Calculated properties

compound & symmetry & case & method & result \\
\hline
strontium tin oxide & Cmcm, orthorhombic & -1.6% [100] uniaxial strain & PBEsol+D3 & energy difference ΔE with respect to the unstrained lattice 3.192 meV/atom; tension-positive uniaxial stress -4.837 GPa \\
CsLiI$_{2}$ & P4/nmm, tetragonal & -3% [001] uniaxial strain & GAM & energy difference ΔE with respect to the unstrained lattice 3.130 meV/atom; tension-positive uniaxial stress -0.685 GPa \\
Sr$_{2}$CaGaN$_{3}$ & P4/mmm, tetragonal & [110]–[001] shear strain: +1.8% & PBEsol & energy difference ΔE with respect to the unstrained lattice 0.593 meV/atom; shearing stress 0.591 GPa \\
Si$_{4}$Ge$_{3}$Sn & Cm, monoclinic & (001) biaxial strain, ε = -2% & PET-OMAD-S (machine-learned potential) & energy difference ΔE with respect to the unstrained lattice 7.209 meV/atom; ⟨σ$_{∥}$⟩ (tension positive) -2.487 GPa \\
In$_{2}$NP & P3m1, trigonal & (0001) biaxial strain, ε = -0.75% & HSE06 & energy difference ΔE with respect to the unstrained lattice 1.222 meV/atom; ⟨σ$_{∥}$⟩ (tension positive) -1.239 GPa \\
ScInS$_{2}$ & P6$_{3}$/mmc, hexagonal & (0001) biaxial strain, ε = -1.5% & r2SCANh & energy difference ΔE with respect to the unstrained lattice 3.703 meV/atom; ⟨σ$_{∥}$⟩ (tension positive) -1.795 GPa \\
Rh$_{2}$PdZn$_{3}$ & P4/mmm, tetragonal & (100) biaxial strain, ε = -0.5% & PET-OMat-S (machine-learned potential) & energy difference ΔE with respect to the unstrained lattice 0.428 meV/atom; ⟨σ$_{∥}$⟩ (tension positive) -0.949 GPa \\
In3Ga2P4Sb & R3m & +0.8% biaxial strain in the (0001) plane & r2SCAN & energy difference ΔE with respect to the unstrained lattice 1.357 meV/atom; ⟨σ$_{∥}$⟩ (tension positive) 1.063 GPa \\
MgCdS2 & R3m & +0.75% biaxial strain in the (0001) plane & PBEsol+D3(BJ) & energy difference ΔE with respect to the unstrained lattice 0.754 meV/atom; ⟨σ$_{∥}$⟩ (tension positive) 0.719 GPa \\
hexagonal zinc metatitanate & - & +0.75% [0001] uniaxial strain & LDA & energy difference ΔE with respect to the unstrained lattice 0.307 meV/atom; tension-positive uniaxial stress 1.641 GPa \\
BeHg3TeS3 & R3m & -0.8% uniaxial strain along [1-100] & r2SCAN & energy difference ΔE with respect to the unstrained lattice 0.231 meV/atom; tension-positive uniaxial stress -0.371 GPa \\
LiCuHfBr$_{6}$ & R3, rhombohedral & [1$\bar{1}$00]–[0001] shear strain: +0.75% & r2SCAN+D3(BJ)-ATM & energy difference ΔE with respect to the unstrained lattice 0.025 meV/atom; shearing stress 0.038 GPa \\
lead monotelluride & P6$_{3}$/mmc, hexagonal & -1.6% [11$\bar{2}$0] uniaxial strain & r2SCAN & energy difference ΔE with respect to the unstrained lattice 1.108 meV/atom; tension-positive uniaxial stress -0.627 GPa \\
Cs$_{2}$LiAlCl$_{6}$ & Fm$\bar{3}$m, cubic & (111) biaxial strain, ε = +2.25% & vdW-DF-cx & energy difference ΔE with respect to the unstrained lattice 4.748 meV/atom; ⟨σ$_{∥}$⟩ (tension positive) 1.303 GPa \\
Ba$_{2}$LaTaO$_{6}$ & R$\bar{3}$, rhombohedral & (0001) biaxial strain, ε = -1% & vdW-DF2 & energy difference ΔE with respect to the unstrained lattice 2.395 meV/atom; ⟨σ$_{∥}$⟩ (tension positive) -2.091 GPa \\
cadmoselite (cadmium(II) selenide) & - & (10$\bar{1}$0) biaxial strain, ε = +2% & r2SCAN & energy difference ΔE with respect to the unstrained lattice 4.973 meV/atom; ⟨σ$_{∥}$⟩ (tension positive) 1.381 GPa \\